Formula	Space group	Case	Method	Result
Sc5Te3	P63/mcm	-	r²SCAN	crystallographic density Dx 5.54 g/cm³; energy relative to competing phases 110 meV atom⁻¹; cohesive energy of the solid 4.29 eV per atom; D(EF) 0.55 per eV per atom
Mn3RhAs4	P2/m	-	r²SCAN	E_f -0.43 eV per atom
BaCu2V2O8	I-42d	-	r²SCAN+U	spin-spiral energy gain over the lowest collinear state 0.0 meV per magnetic atom; deviation from collinearity of the nearest mutually rotated spins in the spin spiral 0.00 degrees; spin-spiral rotation angle per unit length 0 ° per nm
LiAl2Te3I	Cm	-	r²SCAN+rVV10	magnetization M 0.00 μ_B/atom
SrMo2O4	I41/amd	u: 4.0, double counting: following, bands: r2scan, kelvin: 600	r²SCAN+DMFT at 600 K with U = 4 eV, paramagnetic	DMFT-calculated electronic gap of the paramagnet 1.5 eV; largest dynamically screened local magnetic moment along a single axis in the paramagnetic phase (DMFT) 2.75 Bohr magnetons; maximum DMFT instantaneous local moment √⟨m_z²⟩ 2.92 Bohr magnetons
Fe5AlSi4	P4/mmm	-	r²SCAN+DMFT at 600 K with a fixed double counting	proportion of states on the magnetic ions at the poorer edge of the DMFT band gap, defined as 0 if the gap is absent or set by a broad band 0.00 %
Ga4SnS7	Pmn21	-	derived from G0W0 from HSE06	band gap increase from HSE06 to G0W0 0.71 eV
AuAl	Pnma	-	r²SCAN	magnetization M 0.00 μ_B/atom
KAg4F5	I4/m	-	r²SCAN+rVV10	volume per atom 15.0 Å³/atom
V8Ga4CN3	P-3m1	-	r²SCAN	E_f -0.79 eV per atom
AlV3O9	C2/c	-	derived from G0W0 from HSE06	band gap increase from HSE06 to G0W0 1.03 eV
Tl2HfS3	P21/m	-	r²SCAN	elastic shear modulus 15 GPa; Young's modulus 39 GPa